Simulation summary

compound, symmetry, case, method, remark, result
monoclinic O2Zr, P21/c, "germanium-oxygen pair (Ge_Zr–O_i), charge -2, on the O site with 3 Zr at 2.05 to 2.16 Å, atom: Zr with 8 O at 2.06 to 2.48 Å, 1.9 Å from the defect", r2SCAN ΔSCF, "such values missed their lab check, which had only other elements", "Zr 3d binding energy shift with respect to the pristine bulk -0.66 eV; initial-state component of the zirconium 3d XPS chemical shift, referenced to the defect-free host -0.58 eV; final-state relaxation contribution to the Zr 3d BE shift from the perfect-lattice value -0.08 eV"
amorphous ZrO2 on amorphous Al2O3, -, Zr atom (bonded to 7 O at 2.08 to 2.40 Å; 6.0 Å into the amorphous ZrO2 from the interface) in a stack, PBEsol ΔSCF on HSE06 geometries, atoms' shifts narrowly missed their lab check; one small model of the interface, Zr 3d chemical shift from the average binding energy in the bulk-like region of the amorphous ZrO2 -0.05 eV; initial-state Zr 3d core-level shift with respect to the average line position inside the a-ZrO2 -0.03 eV; Zr 3d binding-energy shift due to final-state effects (reference: average line inside the amorphous ZrO2 film) -0.02 eV
ordered Hf0.5Zr0.5O2, Pc, "substitutional sulfur impurity at the oxygen site, polar orthorhombic phase, Hf and Zr in alternate (001) planes, charge 0, on the O site with 2 Hf at 2.04 to 2.14 Å and 1 Zr at 2.17 Å, atom: Zr with 6 O at 2.03 to 2.34 Å and 1 S at 2.50 Å, 2.5 Å from the defect", r2SCAN ΔSCF, "such values missed their lab check, which had only other elements", "Zr 3d binding energy shift with respect to the pristine bulk -0.38 eV; initial-state component of the zirconium 3d XPS chemical shift, referenced to the defect-free host -0.23 eV; final-state relaxation contribution to the Zr 3d BE shift from the perfect-lattice value -0.15 eV"